Simulation summary

| Compound | Symmetry | Functional | Remark | Net moment [μB/atom] |
|---|---|---|---|---|
| Sm$_{2}$MnTiO$_{6}$ | P2$_{1}$/c | r2SCAN+U+rVV10 | 4f moments left out | 0.0 |
| Ce$_{2}$CuGe$_{3}$ | P$\bar{6}$m2 | r2SCAN+rVV10 | - | 0.0 |
| Heusler Ni$_{2}$ZrGa | - | PBEsol | - | 0.0 |
| AgPtPS$_{2}$ | Cmc2$_{1}$ | r2SCAN+rVV10 | - | 0.0 |
| ThCr2Si2-type BaRh$_{2}$As$_{2}$ | I4/mmm | r2SCAN | - | 0.0 |
| Ba$_{5}$In$_{4}$Bi$_{5}$ | P4nc | r2SCAN+rVV10 | - | 0.0 |
| ordered Cu$_{2}$Cd$_{0.5}$Zn$_{0.5}$SiS$_{4}$ | P$\bar{4}$2m | r2SCAN | - | 0.0 |
| AuCu3-type YIn$_{3}$ | Pm$\bar{3}$m | LDA | - | 0.0 |
| Sc$_{5}$Co$_{2}$In$_{4}$ | Pbam | r2SCAN | - | 0.0 |
| Sc$_{4}$TiN$_{5}$ | R$\bar{3}$m | r2SCAN+rVV10 | - | 0.0 |
| CaWO$_{4}$ | P2/c | r2SCAN+U | - | 0.0 |
| MnPt$_{3}$B | Pm$\bar{3}$m | r2SCAN | - | 0.0 |